DFT results

rhombohedral Al₃InGe₄O₁₄ (space group R3̄m) was studied in PBEsol (remark: doubtful: the cell and its end members may not have kept one structure), where its energy of mixing from In2Ge2O7 and Al2Ge2O7 in the Fd-3m structure equals -0.664 meV/atom.